{"compound": "Cu with 0.15% Hf, 60 nm grains and Σ5(100) twist boundaries", "method": "Our DFT code (PBE) with saddles", "self-diffusion activation energy in the solute-covered boundary [eV]": 1.29, "residual solute content in the grains [at%]": 0.029, "E_segr [eV]": -0.793, "log10 lifetime (h)": 2.99}
{"compound": "120 nm grain size Al–0.15% Ca with Σ5(310) CSL boundaries", "method": "PBE saddle and defect formation energies", "self-diffusion activation energy in the solute-covered boundary [eV]": 0.984}
{"compound": "polycrystalline Cu containing 0.11% Ti (grain size 120 nm, Σ5(100) twist boundaries)", "method": "VASP (PBEsol) with Borisov's relation", "self-diffusion activation energy in the solute-covered boundary [eV]": 1.00, "residual solute content in the grains [at%]": 0.086, "E_segr [eV]": -0.386, "log10 lifetime (h)": 2.55}
{"compound": "200 nm grain size Al–0.15% Y with Σ5(310) CSL boundaries", "method": "VASP (PBEsol) with Borisov's relation", "self-diffusion activation energy in the solute-covered boundary [eV]": 1.30, "E_segr [eV]": -1.34, "log10 lifetime (h)": 3.61}
{"compound": "40 nm grain size Cu–0.3% Mg with Σ5(310) CSL boundaries", "method": "Our DFT code (PBE) with saddles", "self-diffusion activation energy in the solute-covered boundary [eV]": 1.24, "residual solute content in the grains [at%]": 0.015, "E_segr [eV]": -0.804, "log10 lifetime (h)": 5.50}
{"compound": "100 nm grain size Cu–0.15% Y with Σ5(310) CSL boundaries", "method": "Our DFT code (PBE) with saddles", "self-diffusion activation energy in the solute-covered boundary [eV]": 1.07, "residual solute content in the grains [at%]": 0.035, "E_segr [eV]": -2.04, "log10 lifetime (h)": 4.27}
{"compound": "80 nm grain size Cu–0.3% In with Σ5(310) CSL boundaries", "method": "DFT-PBE", "self-diffusion activation energy in the solute-covered boundary [eV]": 1.08, "E_segr [eV]": -0.940}
{"compound": "120 nm grain size Cu–0.105% Zr with Σ5(310) CSL boundaries", "method": "Our DFT code (PBE) with saddles", "self-diffusion activation energy in the solute-covered boundary [eV]": 1.35, "residual solute content in the grains [at%]": 0.009, "E_segr [eV]": -1.63, "log10 lifetime (h)": 6.38}
{"compound": "Cu with 0.15% In, 100 nm grains and Σ5(310) boundaries", "method": "Our DFT code (PBE) with saddles", "self-diffusion activation energy in the solute-covered boundary [eV]": 1.07, "residual solute content in the grains [at%]": 0.035, "E_segr [eV]": -0.846, "log10 lifetime (h)": 4.22}
{"compound": "Cu with 0.22% Zr, 60 nm grains and Σ5(310) boundaries", "method": "DFT-PBE", "self-diffusion activation energy in the solute-covered boundary [eV]": 1.36, "E_segr [eV]": -1.80}
{"compound": "200 nm grain size Cu–0.07% Zr with Σ5(310) CSL boundaries", "method": "DFT-PBE", "self-diffusion activation energy in the solute-covered boundary [eV]": 1.36, "E_segr [eV]": -1.80}
{"compound": "40 nm grain size Cu–0.3% Sn with Σ5(310) CSL boundaries", "method": "Our DFT code (PBE) with saddles", "self-diffusion activation energy in the solute-covered boundary [eV]": 0.891, "residual solute content in the grains [at%]": 0.018, "E_segr [eV]": -0.729, "log10 lifetime (h)": 1.82}
{"compound": "polycrystalline Cu containing 0.12% In (grain size 150 nm, Σ5(100) twist boundaries)", "method": "VASP (PBEsol) with Borisov's relation", "self-diffusion activation energy in the solute-covered boundary [eV]": 1.12, "residual solute content in the grains [at%]": 0.073, "E_segr [eV]": -0.681, "log10 lifetime (h)": 4.70}
{"compound": "Al with 0.24% Ca, 60 nm grains and Σ5(310) boundaries", "method": "PBE saddle and defect formation energies", "self-diffusion activation energy in the solute-covered boundary [eV]": 0.984}